Calculated properties

- Si–H bond scission by HF(aq) in the Si(SiH3)3–H cluster model of Si, 4 additional explicit H₂O, etchant at 1 mol L⁻¹, associative reaction path: LC-ωPBE-D3(BJ)/SMD//B3LYP-D4 (remark: this method missed its lab check; the vibrations don't confirm a saddle) Gibbs free energy of the first transition state (Si-F bond formation and 2 H transfers) relative to the separated reactants at 25 °C 90.3 kJ mol⁻¹
- 2H-phase MoS2 (P63/mmc) with 2% Zr-for-Mo substitution (dopant concentration 3.7×10²⁰ cm⁻³), layered bulk crystal, periodically repeated neutral dopants, lattice parameters fixed at the undoped r2SCAN+rVV10 values: r2SCAN+rVV10 (remark: not checked against measurements) average relative lattice constant change expected on relaxing the supercell 0.021 %, fractional change in the c lattice constant if the supercell were relaxed -0.648 %, basal-plane strain upon cell relaxation 0.355 %, dopant-induced linear strain normalized to dopant density 0.56 Å3, theoretical strain-only band gap change ΔEg on doping -0.041 eV
- Mo(C6H6)2 adsorbed on the clean W(110) surface, molecularly adsorbed at 0.88 per nm²: r2SCAN+rVV10 (remark: partly dissociated, with a bond stretched by over 18%) Bader net charge on the adsorbed molecule or its fragments -1.36 e
- O vacancy near the interface of orthorhombic Hf0.5Zr0.5O2(100) on amorphous SiO2, 0.3 Å into the orthorhombic Hf0.5Zr0.5O2 from interface 2, total charge 0, reaction: the O vacancy + H2 → 2 H on its cations: HISS (remark: one path at one site in one model; an end point may not be fully relaxed; not checked against measurements) relative energy of the initial state (zero: separated neutral site and H2 gas molecule) 0.02 eV, ETS relative to neutral site + H2(g) 0.87 eV, EFS relative to neutral site + H2(g) -0.75 eV
- amorphous multicomponent oxide with In, Ga and Zn cations in a mole ratio of 1:4:1, H atom (of a hydroxyl; nearest O at 0.980 and 1.98 Å; its O has Ga at 1.91 Å (which has 5 O), Ga at 1.95 Å (5 O)) at interstitial H (charge -1; as a hydroxyl; nearest metals Ga at 2.4 Å, Ga at 2.6 Å, Zn at 2.7 Å, Ga at 2.8 Å and In at 3.0 Å): HSE06 on r2SCAN geometries (remark: such values missed their lab check, which had only other elements; a learned potential made the glass; it may ionize in a larger cell; metals trap two of the electrons, and in HSE06 such forms are almost never as stable as charge +1) quadrupolar coupling C_Q(²H) 0.251 MHz, η (EFG) 0.07
- the reaction Ir(C2H4)2(acac)* + O* → Ir(CH3C(O)CC(CH3)O)(C2H4)2* + OH* on Ir(211) precovered with 7.7 O per nm², 1.82 nm² cell, acac: acetylacetonate: r2SCAN+rVV10//rev-vdW-DF2 (remark: the same calculation in rev-vdW-DF2 missed its lab check on clean surfaces' barriers; the barrier may be too high, as the path starts above the reactants' lowest state) activation barrier with respect to the separately adsorbed reactants 2.32 eV
- 4H-SiC in No. 186, Co on the Si site (CoSi), 4H polytype, charge +1, on the Si site with 4 C at 1.89 to 1.90 Å, atom: Co with 4 C at 1.88 to 1.90 Å, part of the defect: HSE06 ΔSCF on r2SCAN geometries (remark: such values missed their lab check, which had only other elements) Co 2p BE shift referenced to the Co_i defect with charge -1 4.96 eV
- sphalerite (ZnS), Cr on the Zn site (CrZn), total magnetic moment 4 μB for q = 0 and 5 μB for q = -1: HSE06 + one-dimensional multiphonon theory (remark: other routes probably dominate; such values missed their lab check badly, and real capture can be far faster) direct nonradiative multiphonon electron capture cross section at T = 300 K, initial charge state 0 8.4e-20 cm², direct nonradiative multiphonon electron capture cross section at T = 150 K, initial charge state 0 1.7e-20 cm², direct nonradiative multiphonon electron capture cross section at T = 450 K, initial charge state 0 2.1e-19 cm², direct multiphonon rate coefficient for electron capture at T = 300 K into the defect with initial charge q = 0 2.2e-12 cm³/s, thermal activation energy of σn near 300 K, electron capture at q = 0 0.06 eV
- interface diffusion of C along the Ir(111)‖3C-SiC(111) coincidence interface (Si-terminated 3C-SiC), surface cell ratio 4:3, misorientation 30°, ε1 = 1.9% and ε2 = 1.9% in SiC: r²SCAN (remark: this method missed its lab check; an idealized interface) ΔE_sub of C relative to the most stable C state there 0.95 eV, energy penalty for interstitial occupancy by C relative to its most stable state there 0.00 eV
- amorphous multicomponent oxide with In, Ga and Zn cations in a mole ratio of 2:1:3, O atom (of a hydroxyl; neighbours Ga at 2.02 Å (which has 6 O), Zn at 2.08 Å (4 O); H at 0.987 Å; 0.99 Å from the defect) at interstitial H (charge +1; as a hydroxyl; nearest metals Zn at 2.3 Å, Ga at 2.5 Å, Ga at 2.6 Å, In at 2.6 Å and In at 2.9 Å), spectral broadening 1 eV, measured ZnO peak used as the energy calibration standard: r2SCAN with a full core hole (remark: not checked against measurements; a learned potential made the glass) O K-edge absorption cross section at the 1st of 2 peaks 1.48 Mb, O K-edge XAS peak cross-section (peak 2 of 2) 0.92 Mb
- gaseous LaH(OiPr)2, name: hydridodiisopropoxolanthanum: binary-encounter-Bethe (BEB) theory on Hartree-Fock orbitals with an ωB97M-V threshold (remark: not checked against measurements) Maxwellian electron-impact ionization rate coefficient at Te = 2 eV 8.3e-16 m³/s, Maxwellian electron-impact ionization rate coefficient at Te = 3 eV 5.7e-15 m³/s, Maxwellian electron-impact ionization rate coefficient at Te = 5 eV 3.4e-14 m³/s, Maxwellian electron-impact ionization rate coefficient at Te = 10 eV 1.7e-13 m³/s
- zinc-blende Ge0.5Si0.5, F on the Ge site (FGe): HSE (remark: unreliable, as a larger cell changes the relaxation energy greatly) relaxation energy E_rel (electron capture, initial charge 0) 0.51 eV
- porous organosilicate glass (SiCOH) with a CH3:Si ratio of 2:3 (Si27C18O45H54 model), reaction Si-CH3 + H2S → Si-SH + CH4 of one molecule with one Si-CH3 bond, attack on Si bonded to 3 O and 1 C, cleaving one typical 1.84 Å bond to C that carries 3 H and 1 Si, at 110°, 111° and 111° to that bond: transition-state theory on r2SCAN+rVV10 (remark: not checked against measurements; the glass is a bond-switching model; no tunnelling or back reaction) log10 of the attempt frequency in s⁻¹ at 900 °C, including the zero-point energy factor 11.4
- a-GeS2, reaction S-S + HBr → S-Br + H-S of one molecule with one S-S bond, at a representative 2.06 Å bond whose attacked S binds 1 S and 1 Ge and whose leaving S binds 1 S and 1 Ge at 102° to the bond: r2SCAN on r2SCAN+rVV10 geometries (remark: the same calculation in r2SCAN+rVV10 missed its lab check on reaction energies; a learned potential made the glass) overall reaction energy from the free gas molecule and guest-free glass to the product (negative if downhill) 0.58 eV
- Ti(OiPr)4 adsorbed on fluorinated bixbyite Y2O3(111), with 3.1 bridging F per nm², coverage 0.52 per nm², intact: r2SCAN+rVV10 Bader net charge on the adsorbed molecule or its fragments -0.18 e, E_vac(after adsorption) − E_vac(before adsorption) -0.54 eV
- ordered Hf0.5Zr0.5O2 in No. 7, complex formed by a vacancy on the O sublattice and W on the Hf site (VO–WHf), polar orthorhombic phase, Hf and Zr in alternate (001) planes, charge +1, spin 1/2, on the O site with 2 Hf and 2 Zr at a mean 2.19 Å, about C1 symmetry, nucleus: O with 1 W at 2.14 Å, 2 Zr at 2.16 to 2.23 Å, 1 Hf at 2.17 Å and 1 O at 2.45 Å, 2.14 Å from the atom with the most spin: r2SCAN on HSE06 geometries (remark: in a test radical the isotropic part was over 25% off the all-electron value) ¹⁷O isotropic hyperfine coupling constant -1.79 MHz, anisotropic ¹⁷O hyperfine coupling constant b (A∥ = a + 2b) -3.02 MHz